hexagonal La2O3 (P-3m1), aluminum-yttrium pair (Al(La)–Y(La)), charge 0 / r²SCAN (remark: such values missed their lab check) / initial-state ΔBE(O 1s) vs. defect-free crystal (single atom at r = 4.0 Å from defect center): 0.03 eV / initial-state contribution to the O 1s XPS binding-energy shift from the pristine crystal, averaged over 2 atoms 4.3 Å from the defect centre: -0.30 eV / initial-state ΔBE(O 1s) vs. defect-free crystal (single atom at r = 5.3 Å from defect center): -0.29 eV
m-HfO2, calcium-fluorine pair (Ca(Hf)–F(O)), charge -1, on the O site with 3 Hf at 2.04 to 2.14 Å / r²SCAN (remark: such values missed their lab check) / initial-state ΔBE(O 1s) vs. defect-free crystal (single atom at r = 3.3 Å from defect center): -0.11 eV / initial-state ΔE_B(O 1s), defective minus perfect crystal, for a single atom 3.4 Å from the defect centre (lower signed value of 2 site types there): -0.51 eV / initial-state O 1s core-level binding energy shift relative to the pristine crystal for an atom 3.4 Å from the defect center (higher value of 2 inequivalent site types at that distance): -0.14 eV / initial-state ΔBE(O 1s) vs. defect-free crystal (single atom at r = 3.5 Å from defect center): -0.15 eV / initial-state contribution to the O 1s XPS binding-energy shift from the pristine crystal, averaged over 2 atoms 3.6 Å from the defect centre: -0.08 eV
HfZrO4 (Pc), carbon-gallium pair (C(O)–Ga(Hf)), polar orthorhombic phase, Hf and Zr in alternate (001) planes, charge -3, on the O site with 2 Hf at 2.12 to 2.24 Å and 2 Zr at 2.15 to 2.26 Å / r²SCAN (remark: such values missed their lab check) / initial-state ΔBE(O 1s) vs. defect-free crystal (single atom at r = 2.3 Å from defect center): -0.43 eV / initial-state ΔBE(O 1s) vs. defect-free crystal (single atom at r = 2.4 Å from defect center): -0.86 eV / initial-state ΔBE(O 1s) vs. defect-free crystal (single atom at r = 2.5 Å from defect center): -0.40 eV / initial-state ΔBE(O 1s) vs. defect-free crystal (single atom at r = 2.6 Å from defect center): -0.94 eV / initial-state ΔBE(O 1s) vs. defect-free crystal (single atom at r = 2.8 Å from defect center): -0.45 eV / initial-state ΔE_B(O 1s), defective minus perfect crystal, for a single atom 3.0 Å from the defect centre (lower signed value of 2 site types there): -0.90 eV
ZrSiO4 (I41/amd), N on O's site next to a vacancy of O, charge +3 / r²SCAN (remark: such values missed their lab check) / initial-state ΔBE(O 1s) vs. defect-free crystal (single atom at r = 1.8 Å from defect center): 3.25 eV / initial-state ΔBE(O 1s) vs. defect-free crystal (single atom at r = 2.6 Å from defect center): 0.78 eV / initial-state ΔBE(O 1s) vs. defect-free crystal (single atom at r = 2.7 Å from defect center): 0.81 eV / initial-state ΔBE(Si 2p) vs. defect-free crystal (single atom at r = 2.9 Å from defect center): 0.96 eV / initial-state ΔBE(O 1s) vs. defect-free crystal (single atom at r = 3.1 Å from defect center): 1.20 eV / initial-state ΔE_B(O 1s), defective minus perfect crystal, for a single atom 3.2 Å from the defect centre (lower signed value of 2 site types there): 0.81 eV
monoclinic ZrO2 (P21/c), Hf on Zr's site next to Mg on Zr's site, charge -2 / r²SCAN (remark: such values missed their lab check) / initial-state ΔE_B(O 1s), defective minus perfect crystal, for a single atom 1.4 Å from the defect centre (lower signed value of 2 site types there): -0.80 eV / initial-state O 1s core-level binding energy shift relative to the pristine crystal for an atom 1.4 Å from the defect center (higher value of 2 inequivalent site types at that distance): -0.62 eV / initial-state ΔBE(O 1s) vs. defect-free crystal (single atom at r = 2.4 Å from defect center): -0.75 eV / initial-state ΔBE(O 1s) vs. defect-free crystal (single atom at r = 2.5 Å from defect center): -0.35 eV / initial-state ΔE_B(O 1s), defective minus perfect crystal, for a single atom 2.9 Å from the defect centre (lower signed value of 2 site types there): -0.73 eV / initial-state O 1s core-level binding energy shift relative to the pristine crystal for an atom 2.9 Å from the defect center (higher value of 2 inequivalent site types at that distance): -0.31 eV
cubic Y2O3 (Ia-3), aluminum-calcium pair (Al(Y)–Ca(Y)), charge -1, on the Y site with 6 O at 2.25 to 2.33 Å / r²SCAN (remark: such values missed their lab check) / initial-state ΔBE(O 1s) vs. defect-free crystal (single atom at r = 3.7 Å from defect center): -0.72 eV / initial-state ΔBE(O 1s) vs. defect-free crystal (single atom at r = 3.8 Å from defect center): -0.07 eV / initial-state ΔBE(O 1s) vs. defect-free crystal (single atom at r = 4.0 Å from defect center): -0.54 eV / initial-state ΔBE(O 1s) vs. defect-free crystal (single atom at r = 4.3 Å from defect center): -0.47 eV
c-In2O3, titanium-vacancy pair (Ti(In)–Va(In)), charge -2, on the In site with 6 O at 2.18 Å and the In site with 6 O at 2.13 to 2.23 Å / r²SCAN (remark: such values missed their lab check) / initial-state ΔBE(O 1s) vs. defect-free crystal (single atom at r = 3.2 Å from defect center): -0.73 eV / initial-state ΔBE(O 1s) vs. defect-free crystal (single atom at r = 3.6 Å from defect center): -0.58 eV / initial-state contribution to the O 1s XPS binding-energy shift from the pristine crystal, averaged over 2 atoms 3.9 Å from the defect centre: -1.59 eV
β-Ga2O3, zinc-vacancy pair (Zn(Ga)–Va(O)), charge -1, on the O site with 3 Ga at 1.84 to 1.94 Å and the Ga site with 6 O at 1.94 to 2.07 Å / r²SCAN (remark: such values missed their lab check) / initial-state contribution to the O 1s XPS binding-energy shift from the pristine crystal, averaged over 2 atoms 2.3 Å from the defect centre: -0.60 eV / initial-state contribution to the O 1s XPS binding-energy shift from the pristine crystal, averaged over 2 atoms 2.4 Å from the defect centre: -0.53 eV / initial-state ΔBE(O 1s) vs. defect-free crystal (single atom at r = 2.9 Å from defect center): -0.17 eV / initial-state ΔBE(O 1s) vs. defect-free crystal (single atom at r = 3.0 Å from defect center): -0.26 eV / initial-state ΔE_B(O 1s), defective minus perfect crystal, for a single atom 3.1 Å from the defect centre (lower signed value of 2 site types there): -0.61 eV / initial-state ΔE_B(O 1s) w.r.t. perfect crystal (avg. of 2 atoms at r = 3.1 Å from defect center, higher-valued of 2 site types at this r): -0.41 eV
corundum (Al2O3), calcium-nitrogen pair (Ca(Al)–N(O)), charge 0 / r²SCAN (remark: such values missed their lab check) / initial-state ΔBE(O 1s) vs. defect-free crystal (single atom at r = 3.2 Å from defect center): -0.08 eV / initial-state ΔE_B(O 1s), defective minus perfect crystal, for a single atom 3.4 Å from the defect centre (lower signed value of 2 site types there): -0.73 eV / initial-state O 1s core-level binding energy shift relative to the pristine crystal for an atom 3.4 Å from the defect center (higher value of 2 inequivalent site types at that distance): -0.01 eV / initial-state ΔBE(O 1s) vs. defect-free crystal (single atom at r = 4.1 Å from defect center): 0.54 eV
tetragonal SnO, fluorine-potassium pair (F(O)–K(Sn)), charge 0 / r²SCAN (remark: such values missed their lab check) / initial-state contribution to the O 1s XPS binding-energy shift from the pristine crystal, averaged over 2 atoms 2.4 Å from the defect centre: -0.45 eV / initial-state ΔBE(O 1s) vs. defect-free crystal (single atom at r = 3.1 Å from defect center): -0.53 eV / initial-state contribution to the O 1s XPS binding-energy shift from the pristine crystal, averaged over 2 atoms 3.4 Å from the defect centre: -0.01 eV / initial-state contribution to the O 1s XPS binding-energy shift from the pristine crystal, averaged over 2 atoms 5.2 Å from the defect centre: -0.19 eV